A 2D slab of GeSe (uniaxial strain of +1% in the sheet plane, transverse to the shortest primitive vector) was studied in DFT-PBEsol, where its electron affinity equals 3.47 eV. A 2D slab of Bi₂S₃ was studied in WC, where its electron affinity equals 5.38 eV. A 2D slab of InSe (uniaxial strain of +0.8% in the sheet plane, transverse to the shortest primitive vector) was studied in DFT-PBE, where its electron affinity equals 4.62 eV. Within WC, a 2D slab of GeSb₂SeTe₃ (remark: doubtful) is found to have an electron affinity of 4.80 eV. A 2D slab of GaTe (uniaxial strain of +6% in the sheet plane, transverse to the shortest primitive vector) was studied in HSE06@PBE, where its electron affinity equals 3.98 eV. A 2D slab of ScAsSe₂Te (constrained to the ScSbSe₂Te lattice) was studied in DFT (r2SCAN) (remark: doubtful), where its electron affinity equals 5.56 eV. Within DFT-PBE, a 2D slab of GaSe is found to have an electron affinity of 4.00 eV. Within SCAN, a sheet of CuInSe2 (on the lattice of CuInTe2) is found to have an electron affinity of 4.49 eV. A sheet of GeP (+1.2% biaxial strain in its plane) was studied in PW91, where its electron affinity equals 3.96 eV. A 2D slab of Mo₂SeTe₃ (uniaxially strained in-plane by +1%, normal to a shortest lattice vector, remaining dimensions unchanged) was studied in DFT (r2SCAN) (remark: doubtful), where its electron affinity equals 3.63 eV. Within hybrid DFT (HSE06), a sheet of SbBiSeTe2 (remark: doubtful) is found to have an electron affinity of 4.27 eV. Within WC, a 2D slab of BiSb₅Se₉ (uniaxially strained in-plane by +2.4%, normal to a shortest lattice vector, remaining dimensions unchanged) is found to have an electron affinity of 5.14 eV. A sheet of BiSbS3 (+0.8% biaxial strain in its plane) was studied in optB88-vdW (remark: doubtful), where its electron affinity equals 5.73 eV. A 2D slab of Bi₂Se₃ (+3% equibiaxial in-plane strain) was studied in DFT-PBE, where its electron affinity equals 5.49 eV. A 2D slab of MoWS₄ (uniaxially strained by +2% along a shortest lattice vector, transverse dimensions unchanged) was studied in AM05, where its electron affinity equals 4.08 eV. Within TPSS, a 2D slab of PdSeO₃ is found to have an electron affinity of 3.99 eV. Within rSCAN, a 2D slab of WSSe (-1.5% equibiaxial in-plane strain) (remark: doubtful) is found to have an electron affinity of 3.32 eV. Within HSE06@PBE, a 2D slab of ZrHfSiGeTe₈ (uniaxial ε = +2% along the shortest lattice translation) is found to have an electron affinity of 3.75 eV. A sheet of Ti2N2FBr (+1.5% biaxial strain in its plane) was studied in RPBE (remark: doubtful), where its electron affinity equals 5.83 eV. A 2D slab of HfSTe (+0.5% equibiaxial in-plane strain) was studied in hybrid DFT (HSE06) (remark: doubtful), where its electron affinity equals 4.53 eV. A 2D slab of Ga₅AlSe₆ (-1.5% equibiaxial in-plane strain) was studied in DFT-PBE (remark: doubtful), where its electron affinity equals 3.57 eV. A sheet of WSeTe (+2% biaxial strain in its plane) was studied in DFT-PBEsol (remark: doubtful), where its electron affinity equals 4.13 eV. Within DFT (LDA), a 2D slab of SnSe (remark: doubtful: the k-points may have missed a band edge, or a crossing of bands) is found to have an electron affinity of 3.65 eV. A sheet of PbCdBr4 (+0.5% biaxial strain in its plane) was studied in DFT-PBEsol, where its electron affinity equals 3.75 eV.